{"formula": "alpha-germanium", "case": "S_Ge-Al_Ge associate, charge-state-specific ground-state geometry", "xc": "DFT-HSE06", "change in formation energy at a hydrostatic volume change of -1.5% (charge 0) [meV]": 29, "change in formation energy at a hydrostatic volume change of +1.5% (charge 0) [meV]": -33, "change in formation energy at -2% biaxial strain in the (001) plane in the most favourable orientation (charge 0) [meV]": -1, "change in formation energy at +2% biaxial strain in the (001) plane in the most favourable orientation (charge 0) [meV]": -86, "change in formation energy at -1% strain under uniaxial stress along [110] in the most favourable orientation (charge 0) [meV]": -15, "change in formation energy at +1% strain under uniaxial stress along [110] in the most favourable orientation (charge 0) [meV]": -46}
{"formula": "alpha-quartz silicon dioxide", "sg": "P3₂21, trigonal", "case": "C_Si-Al_Si associate, charge-state-specific ground-state geometry", "xc": "DFT-HSE06", "remark": "the supercell may bias an open shell's anisotropy; not checked against measurements", "change in formation energy at a hydrostatic volume change of -1.5% (charge 0) [meV]": 1, "change in formation energy at a hydrostatic volume change of +1.5% (charge 0) [meV]": 0, "change in formation energy at -2% biaxial strain in the (001) plane (charge 0) [meV]": 22, "change in formation energy at +2% biaxial strain in the (001) plane (charge 0) [meV]": -28, "change in formation energy at -1% strain under uniaxial stress along [100] in the most favourable orientation (charge 0) [meV]": -28, "change in formation energy at +1% strain under uniaxial stress along [100] in the most favourable orientation (charge 0) [meV]": -27}
{"formula": "HfZrO4", "sg": "Pc", "case": "Ta on Hf's site next to a vacancy of Zr, an ordered alloy, in its lowest form at each charge", "xc": "DFT-HSE06", "remark": "not checked against measurements", "change in formation energy at a hydrostatic volume change of -1.5% (charge -1, Fermi level at the valence band top) [meV]": 15, "change in formation energy at a hydrostatic volume change of +1.5% (charge -1, Fermi level at the valence band top) [meV]": -33, "change in formation energy at -2% biaxial strain in the (001) plane (charge -1, Fermi level at the valence band top) [meV]": -312, "change in formation energy at +2% biaxial strain in the (001) plane (charge -1, Fermi level at the valence band top) [meV]": 116, "change in formation energy at -1% strain under uniaxial stress along [100] (charge -1, Fermi level at the valence band top) [meV]": -88, "change in formation energy at +1% strain under uniaxial stress along [100] (charge -1, Fermi level at the valence band top) [meV]": 70}
{"formula": "4H-carborundum", "case": "vanadium dopant on a Si site adjacent to a B dopant on a C site, charge-state-specific ground-state geometry", "xc": "DFT-HSE06", "remark": "not checked against measurements", "change in formation energy at a hydrostatic volume change of -1.5% (charge 0) [meV]": 130, "change in formation energy at a hydrostatic volume change of +1.5% (charge 0) [meV]": -129, "change in formation energy at -2% biaxial strain in the (001) plane (charge 0) [meV]": 462, "change in formation energy at +2% biaxial strain in the (001) plane (charge 0) [meV]": -472, "change in formation energy at -1% strain under uniaxial stress along [100] in the most favourable orientation (charge 0) [meV]": 89, "change in formation energy at +1% strain under uniaxial stress along [100] in the most favourable orientation (charge 0) [meV]": -96}
{"formula": "B1 tantalum monocarbide", "case": "Co_Ta center", "xc": "DFT-PBEsol", "remark": "not checked against measurements", "change in formation energy at a hydrostatic volume change of -1.5% [meV]": -85, "change in formation energy at a hydrostatic volume change of +1.5% [meV]": 68, "change in formation energy at -1% strain under uniaxial stress along [100] [meV]": -58, "change in formation energy at +1% strain under uniaxial stress along [100] [meV]": 17}
{"formula": "diamond cubic elemental silicon", "sg": "Fd3̄m, cubic", "case": "Niᵢ-Zn_Si associate, charge-state-specific ground-state geometry", "xc": "DFT-HSE06", "remark": "the spin is unsure", "change in formation energy at a hydrostatic volume change of -1.5% (charge 0) [meV]": 54, "change in formation energy at a hydrostatic volume change of +1.5% (charge 0) [meV]": -56, "change in formation energy at -2% biaxial strain in the (001) plane in the most favourable orientation (charge 0) [meV]": 70, "change in formation energy at +2% biaxial strain in the (001) plane in the most favourable orientation (charge 0) [meV]": -113, "change in formation energy at -1% strain under uniaxial stress along [110] in the most favourable orientation (charge 0) [meV]": -15, "change in formation energy at +1% strain under uniaxial stress along [110] in the most favourable orientation (charge 0) [meV]": -56}
{"formula": "monoclinic zirconium oxide", "case": "Si_Zr-Si_Zr associate, charge-state-specific ground-state geometry", "xc": "DFT-HSE06", "remark": "the supercell may bias an open shell's anisotropy; not checked against measurements", "change in formation energy at a hydrostatic volume change of -1.5% (charge +1, Fermi level at the valence band top) [meV]": -136, "change in formation energy at a hydrostatic volume change of +1.5% (charge +1, Fermi level at the valence band top) [meV]": 106, "change in formation energy at -2% biaxial strain in the (001) plane (charge +1, Fermi level at the valence band top) [meV]": -856, "change in formation energy at +2% biaxial strain in the (001) plane (charge +1, Fermi level at the valence band top) [meV]": 392, "change in formation energy at -1% strain under uniaxial stress along [100] (charge +1, Fermi level at the valence band top) [meV]": -132, "change in formation energy at +1% strain under uniaxial stress along [100] (charge +1, Fermi level at the valence band top) [meV]": 128}
{"formula": "monoclinic hafnium dioxide", "sg": "P2₁/c, monoclinic", "case": "Liᵢ-Lu_Hf associate, charge-state-specific ground-state geometry", "xc": "DFT-HSE06", "remark": "the supercell may bias an open shell's anisotropy; not checked against measurements", "change in formation energy at a hydrostatic volume change of -1.5% (charge +1, Fermi level at the valence band top) [meV]": 147, "change in formation energy at -2% biaxial strain in the (001) plane (charge +1, Fermi level at the valence band top) [meV]": 254, "change in formation energy at +2% biaxial strain in the (001) plane (charge +1, Fermi level at the valence band top) [meV]": -336, "change in formation energy at +1% strain under uniaxial stress along [100] (charge +1, Fermi level at the valence band top) [meV]": -72}
{"formula": "wurtzite zinc(II) oxide", "case": "Znᵢ-N_O associate, charge-state-specific ground-state geometry", "xc": "DFT-HSE06", "remark": "not checked against measurements", "change in formation energy at a hydrostatic volume change of -1.5% (charge +2, Fermi level at the valence band top) [meV]": 229, "change in formation energy at a hydrostatic volume change of +1.5% (charge +2, Fermi level at the valence band top) [meV]": -234, "change in formation energy at -2% biaxial strain in the (001) plane (charge +2, Fermi level at the valence band top) [meV]": 390, "change in formation energy at +2% biaxial strain in the (001) plane (charge +2, Fermi level at the valence band top) [meV]": -437, "change in formation energy at -1% strain under uniaxial stress along [100] in the most favourable orientation (charge +2, Fermi level at the valence band top) [meV]": 81, "change in formation energy at +1% strain under uniaxial stress along [100] in the most favourable orientation (charge +2, Fermi level at the valence band top) [meV]": -43}
{"formula": "rock-salt magnesia", "case": "Ti_Mg-B_Mg associate, charge-state-specific ground-state geometry", "xc": "DFT-HSE06", "remark": "the supercell may bias an open shell's anisotropy; not checked against measurements", "change in formation energy at a hydrostatic volume change of -1.5% (charge +1, Fermi level at the valence band top) [meV]": 104, "change in formation energy at a hydrostatic volume change of +1.5% (charge +1, Fermi level at the valence band top) [meV]": -107, "change in formation energy at -2% biaxial strain in the (001) plane in the most favourable orientation (charge +1, Fermi level at the valence band top) [meV]": 201, "change in formation energy at +2% biaxial strain in the (001) plane in the most favourable orientation (charge +1, Fermi level at the valence band top) [meV]": -196, "change in formation energy at -1% strain under uniaxial stress along [110] in the most favourable orientation (charge +1, Fermi level at the valence band top) [meV]": 38, "change in formation energy at +1% strain under uniaxial stress along [110] in the most favourable orientation (charge +1, Fermi level at the valence band top) [meV]": -32}
{"formula": "zircon-type hafnium orthosilicate", "case": "V_Hf-P_Si associate, charge-state-specific ground-state geometry", "xc": "DFT-HSE06", "remark": "not checked against measurements", "change in formation energy at a hydrostatic volume change of -1.5% (charge -3, Fermi level at the valence band top) [meV]": 164, "change in formation energy at a hydrostatic volume change of +1.5% (charge -3, Fermi level at the valence band top) [meV]": -211, "change in formation energy at -2% biaxial strain in the (001) plane (charge -3, Fermi level at the valence band top) [meV]": 154, "change in formation energy at +2% biaxial strain in the (001) plane (charge -3, Fermi level at the valence band top) [meV]": -447, "change in formation energy at -1% strain under uniaxial stress along [100] in the most favourable orientation (charge -3, Fermi level at the valence band top) [meV]": 29, "change in formation energy at +1% strain under uniaxial stress along [100] in the most favourable orientation (charge -3, Fermi level at the valence band top) [meV]": -117}
{"formula": "CuAu-type In₀.₅Ga₀.₅As", "case": "Zn_Ga-Si_In associate, ordered alloy, ground-state structure in each charge state", "xc": "DFT-HSE06", "remark": "not checked against measurements", "change in formation energy at a hydrostatic volume change of -1.5% (charge 0) [meV]": -96, "change in formation energy at a hydrostatic volume change of +1.5% (charge 0) [meV]": 91, "change in formation energy at -2% biaxial strain in the (001) plane (charge 0) [meV]": -91, "change in formation energy at +2% biaxial strain in the (001) plane (charge 0) [meV]": 86, "change in formation energy at -1% strain under uniaxial stress along [100] of the tetragonal cell (charge 0) [meV]": -22, "change in formation energy at +1% strain under uniaxial stress along [100] of the tetragonal cell (charge 0) [meV]": 21}
{"formula": "zinc-blende InP", "sg": "F-43m", "case": "Sn on In's site next to a vacancy of In, in its lowest form at each charge", "xc": "DFT-HSE06", "change in formation energy at a hydrostatic volume change of -1.5% (charge -1, Fermi level at the valence band top) [meV]": -116, "change in formation energy at a hydrostatic volume change of +1.5% (charge -1, Fermi level at the valence band top) [meV]": 89, "change in formation energy at -2% biaxial strain in the (001) plane in the most favourable orientation (charge -1, Fermi level at the valence band top) [meV]": -276, "change in formation energy at +2% biaxial strain in the (001) plane in the most favourable orientation (charge -1, Fermi level at the valence band top) [meV]": -75, "change in formation energy at -1% strain under uniaxial stress along [110] in the most favourable orientation (charge -1, Fermi level at the valence band top) [meV]": -107, "change in formation energy at +1% strain under uniaxial stress along [110] in the most favourable orientation (charge -1, Fermi level at the valence band top) [meV]": -16}
{"formula": "α-aluminium oxide", "sg": "R3̄c, rhombohedral", "case": "Si_Al-C_Al associate, charge-state-specific ground-state geometry", "xc": "DFT-HSE06", "remark": "not checked against measurements", "change in formation energy at a hydrostatic volume change of -1.5% (charge 0) [meV]": -82, "change in formation energy at a hydrostatic volume change of +1.5% (charge 0) [meV]": 70, "change in formation energy at -2% biaxial strain in the (001) plane (charge 0) [meV]": -372, "change in formation energy at +2% biaxial strain in the (001) plane (charge 0) [meV]": 310, "change in formation energy at -1% strain under uniaxial stress along [100] (charge 0) [meV]": -63, "change in formation energy at +1% strain under uniaxial stress along [100] (charge 0) [meV]": 56}
{"formula": "zinc-blende ZnS", "case": "Hᵢ-Al_Zn associate, charge-state-specific ground-state geometry", "xc": "DFT-HSE06", "remark": "not checked against measurements", "change in formation energy at a hydrostatic volume change of -1.5% (charge 0) [meV]": 5, "change in formation energy at a hydrostatic volume change of +1.5% (charge 0) [meV]": -5, "change in formation energy at -2% biaxial strain in the (001) plane in the most favourable orientation (charge 0) [meV]": 13, "change in formation energy at +2% biaxial strain in the (001) plane in the most favourable orientation (charge 0) [meV]": 3, "change in formation energy at -1% strain under uniaxial stress along [110] in the most favourable orientation (charge 0) [meV]": -11, "change in formation energy at +1% strain under uniaxial stress along [110] in the most favourable orientation (charge 0) [meV]": -13}
{"formula": "wurtzite gallium(III) nitride", "sg": "P6₃mc, hexagonal", "case": "V_N-In_Ga associate, charge-state-specific ground-state geometry", "xc": "DFT-HSE06", "remark": "not checked against measurements", "change in formation energy at a hydrostatic volume change of -1.5% (charge +1, Fermi level at the valence band top) [meV]": 83, "change in formation energy at a hydrostatic volume change of +1.5% (charge +1, Fermi level at the valence band top) [meV]": -91, "change in formation energy at -2% biaxial strain in the (001) plane (charge +1, Fermi level at the valence band top) [meV]": 163, "change in formation energy at +2% biaxial strain in the (001) plane (charge +1, Fermi level at the valence band top) [meV]": -94, "change in formation energy at -1% strain under uniaxial stress along [100] in the most favourable orientation (charge +1, Fermi level at the valence band top) [meV]": 57, "change in formation energy at +1% strain under uniaxial stress along [100] in the most favourable orientation (charge +1, Fermi level at the valence band top) [meV]": -24}
{"formula": "beta-Ga2O3", "sg": "C2/m", "case": "Zn on Ga's site next to interstitial H, in its lowest form at each charge", "xc": "DFT-HSE06", "remark": "the supercell may bias an open shell's anisotropy; not checked against measurements", "change in formation energy at a hydrostatic volume change of -1.5% (charge +1, Fermi level at the valence band top) [meV]": 113, "change in formation energy at a hydrostatic volume change of +1.5% (charge +1, Fermi level at the valence band top) [meV]": -114, "change in formation energy at -2% biaxial strain in the (001) plane (charge +1, Fermi level at the valence band top) [meV]": 192, "change in formation energy at +2% biaxial strain in the (001) plane (charge +1, Fermi level at the valence band top) [meV]": -167, "change in formation energy at -1% strain under uniaxial stress along [100] (charge +1, Fermi level at the valence band top) [meV]": 58, "change in formation energy at +1% strain under uniaxial stress along [100] (charge +1, Fermi level at the valence band top) [meV]": -59}
{"formula": "cubic diamond (carbon)", "case": "Sn_C-Be_C associate, charge-state-specific ground-state geometry", "xc": "DFT-HSE06", "change in formation energy at a hydrostatic volume change of -1.5% (charge 0) [meV]": 698, "change in formation energy at a hydrostatic volume change of +1.5% (charge 0) [meV]": -684, "change in formation energy at -2% biaxial strain in the (001) plane in the most favourable orientation (charge 0) [meV]": 1621, "change in formation energy at +2% biaxial strain in the (001) plane in the most favourable orientation (charge 0) [meV]": -1621, "change in formation energy at -1% strain under uniaxial stress along [110] in the most favourable orientation (charge 0) [meV]": 281, "change in formation energy at +1% strain under uniaxial stress along [110] in the most favourable orientation (charge 0) [meV]": -514}
{"formula": "sphalerite zinc(II) selenide", "case": "Pb_Zn center, charge-state-specific ground-state geometry", "xc": "DFT-HSE06", "remark": "not checked against measurements", "change in formation energy at a hydrostatic volume change of -1.5% (charge 0) [meV]": 158, "change in formation energy at a hydrostatic volume change of +1.5% (charge 0) [meV]": -153, "change in formation energy at -2% biaxial strain in the (001) plane (charge 0) [meV]": 168, "change in formation energy at +2% biaxial strain in the (001) plane (charge 0) [meV]": -182, "change in formation energy at -1% strain under uniaxial stress along [110] (charge 0) [meV]": 40, "change in formation energy at +1% strain under uniaxial stress along [110] (charge 0) [meV]": -48}
{"formula": "wurtzite AlN", "sg": "P63mc", "case": "Li on Al's site next to Zn on Al's site, in its lowest form at each charge", "xc": "DFT-HSE06", "remark": "not checked against measurements", "change in formation energy at a hydrostatic volume change of -1.5% (charge -1, Fermi level at the valence band top) [meV]": 158, "change in formation energy at a hydrostatic volume change of +1.5% (charge -1, Fermi level at the valence band top) [meV]": -166, "change in formation energy at -2% biaxial strain in the (001) plane (charge -1, Fermi level at the valence band top) [meV]": 524, "change in formation energy at +2% biaxial strain in the (001) plane (charge -1, Fermi level at the valence band top) [meV]": -625, "change in formation energy at -1% strain under uniaxial stress along [100] in the most favourable orientation (charge -1, Fermi level at the valence band top) [meV]": 89, "change in formation energy at +1% strain under uniaxial stress along [100] in the most favourable orientation (charge -1, Fermi level at the valence band top) [meV]": -129}
{"formula": "sinoite (disilicon dinitride oxide)", "case": "N_O-N_O associate, charge-state-specific ground-state geometry", "xc": "DFT-HSE06", "remark": "not checked against measurements", "change in formation energy at a hydrostatic volume change of -1.5% (charge 0) [meV]": 128, "change in formation energy at a hydrostatic volume change of +1.5% (charge 0) [meV]": -100, "change in formation energy at -2% biaxial strain in the (001) plane (charge 0) [meV]": 394, "change in formation energy at +2% biaxial strain in the (001) plane (charge 0) [meV]": -239, "change in formation energy at -1% strain under uniaxial stress along [100] (charge 0) [meV]": 10, "change in formation energy at +1% strain under uniaxial stress along [100] (charge 0) [meV]": -15}